Task: estimate the vdW-DF-cx result for Ge_In (site 2 of 3) in triclinic ZnIn3AsSe4 (space group P1) (substitution level 1/12) (remark: doubtful: it includes the strain energy of another functional's geometry).
Answer: substitutional energy 1.35 eV

Task: estimate the HSE06+D3 result for BiSbS4 (space group Cm).
Answer: mixing energy relative to BiS2 and SbS2 in the C2/m structure 4.479 meV atom⁻¹

Task: estimate the r2SCAN result for the rhombohedral Ta2RuCoSi2(11-20) surface (space group R-3m) (3.9 Å thick film).
Answer: average nearest-neighbor distance 2.291 angstrom, vertical distance between the film's topmost and bottommost nuclei 2.421 angstrom and minimum atomic pair distance r_min 2.274 angstrom

Task: estimate the MACE-MPA-0 (machine-learned potential) result for the tetragonal TbNi2B2C(100) surface (space group I4/mmm) (7.0 Å thick film).
Answer: surface energy γ 1.94 J m-2

Task: estimate the HSEsol result for the orthorhombic ordered W0.2Mo0.8Ge2(010) surface (space group Fmmm) (8.2 Å thick film).
Answer: WF 4.52 eV

Task: estimate the r2SCAN result for a slab model of the (001) surface of germanium ditelluride (roughly 12 Å in thickness, outermost Te sites occupied by S).
Answer: ionization potential (IP) 5.40 eV

Q: What does r²SCAN+rVV10 give for Cu substituting for Ir in TaIrNiZn (space group I-4m2) (1 in 8) (remark: doubtful: it includes the strain energy of another functional's geometry)?
A: The substitutional energy is 1.84 eV.

Q: What does HSEsol give for the trigonal Pd2AuCuSn4(10-10) surface (space group P-3m1) (10.7 Å thick film)?
A: The theoretical electronic band gap is 0.00 eV.